Calculations on C substituting for O neighboring Y substituting for Zr in monoclinic ZrO2 (charge 0, spin 1/2, on the O site with 3 Zr at a mean 2.09 Å, about C1 symmetry, nucleus: Zr with 7 O at 2.07 to 2.26 Å, 3.12 Å from the atom with the most spin) with r²SCAN on HSE06 geometries yield a quadrupole interaction constant eQV_zz/h for zirconium-91 of -39.4 MHz and a Voronoi spin population of the atom of 0.009 electrons.
Calculations on the Si-N bond-breaking reaction in wet etching of silicon nitride (modeled as a Si(NH2)(OH)2-N(SiH3)2 cluster) by aqueous HF2⁻ with NH4⁺ (1 M pre-complexed etchant, +3 explicit H2O, associative route) with ωB97M-V/SMD//B3LYP-D4 (remark: this method missed its lab check; the change with temperature is unreliable; probably overstates the barrier, as another protonated group would leave first; ωB97M-V's Si-N barriers are far below those from measured etch rates) yield a Gibbs free energy barrier at 80 °C (largest rise from the reactants or any preceding minimum) of 34.4 kJ/mol and a log10 of the per-bond transition state theory rate in s⁻¹ at 80 °C with 1 M preformed etchant complex of 7.8.
Calculations on Te on As's site next to a vacancy of Ga in zinc-blende GaAs (F-43m) (in its lowest form at each charge) with DD-r²SCAN yield an Ω_rel for q = -2 with EF at the valence-band maximum of -4.3 Å3, a relaxation volume at charge -2, Fermi level at the bottom of the conduction band of -40.8 Å3, a ∂E^f/∂ε_biax, (001) plane, tensile ε > 0, q = -2, EF = VBM of 23 meV/%, a strain derivative of the defect formation energy for uniaxial stress along [110] (tensile strain positive), charge state -2, EF at the VBM, minimum over defect orientations of 5 meV/% and an upper limit over orientations of the formation energy vs. tensile strain slope, uniaxial stress along [110], charge -2, Fermi energy at the valence band edge of 17 meV/%.
With r2SCAN, we obtain for Pd on Ta's site in amorphous Ta50C25N25 (mean over sites) (remark: not checked against measurements; a learned potential made the glass) a substitution energy with bulk Pd and bulk Ta as reference states of 1.59 eV.
With optB88-vdW//rev-vdW-DF2, we obtain for the elementary step CH3CH2I* → C2H5* + I* on PF3-covered Ir(111) with 2.9 preadsorbed PF3 per nm² (slab cell with a surface area of 1.03 nm²) (remark: the same calculation in rev-vdW-DF2 missed its lab check on clean surfaces' barriers; any barrier to entering the layer is left out) an Ea,app (from the gas-phase reactant) of -0.62 eV.
With harmonic transition-state theory on rev-vdW-DF2, we obtain for the reaction Al(C2H5)2* → Al(C2H5)* + C2H5* on Al-terminated Ni2Al3(10-11) (remark: this method missed its lab check on barriers; the saddle has no imaginary mode on a rigid slab) a log₁₀ of the forward rate constant kf (s⁻¹) at 200 °C of 12.1, a log₁₀ of the forward rate constant kf (s⁻¹) at 300 °C of 12.2, a log₁₀ of the forward rate constant kf (s⁻¹) at 400 °C of 12.2 and a log10(k_rev/s⁻¹) at 300 °C, per site at unit coverages of 6.4.
Calculations on an ordered monolayer of the carboxylic acid C3H6O2 (R-COOH → RCOO* + H*, R = ethyl, H* on a surface anion) on unpassivated (110) face of rutile-structured TiO2 with rev-vdW-DF2 (remark: not checked against measurements; sensitive to the slab's thickness; a small difference, which magnifies errors; at one density or more, not every molecule is bonded to the surface; at one density or more, protons moved, so the layer isn't quite the equation's product) yield a grafting energy per additional molecule between grafting densities of 3.49 and 5.23 nm⁻² (negative = favourable) of -0.9 eV.
Calculations on N-on-O substitutional defect near the amorphous Al2O3/amorphous InGaZnO4 heterointerface (layer: amorphous Al2O3, distance from interface 2: 1.4 Å, bonded atoms: 3 Al) with HSE06 (remark: one site in one model; this method missed its lab check) yield an isotropic N-14 hyperfine coupling constant of the atom with the largest spin density, charge state 0 of 19.4 MHz.